Calculated properties

melt-quenched amorphous InGaZnO4 (quench rate 270 K/ps), O atom (bonded to 2 In, 1 Ga and 1 Zn; 3.67 Å from the defect) at interstitial H (charge -1; as a hydroxyl; nearest metals Zn at 2.2 Å, Zn at 2.3 Å, In at 2.5 Å, In at 2.6 Å and In at 2.7 Å) by DFT (r2SCAN) (remark: such values missed their lab check; a learned potential made the glass; metals trap two of the electrons, and in HSE06 such forms are almost never as stable as charge +1; includes a lasting rearrangement of the glass) → ¹⁷O quadrupolar coupling constant C_Q 2.36 MHz, ηQ 0.23